Simulation summary

1. Mn7C3 in Pnma: r²SCAN formation energy per atom 0.01 eV per atom; vs measured: formation enthalpy = -112.2 kJ/mol (298 K)
2. CaTaO2N (calcium tantalum oxynitride) in Pna21: HSE formation energy per atom -2.45 eV per atom
3. AlGeSe3 in P-31m: r²SCAN+D4 formation energy per atom -0.62 eV per atom
4. BiCdSe2Br in Pnma: r²SCAN+rVV10 formation energy per atom -0.69 eV per atom
5. CaAlO(BO3) in Ccc2: r²SCAN+rVV10 formation energy per atom -3.17 eV per atom
6. Mo40B24S in P422, spin-restricted: r²SCAN formation energy per atom -0.32 eV per atom
7. CsGdMgTe3 in Cmcm: r²SCAN formation energy per atom -1.47 eV per atom
8. ordered CdGeAs1.5P0.5 in C2: r²SCAN+rVV10 formation energy per atom -0.14 eV per atom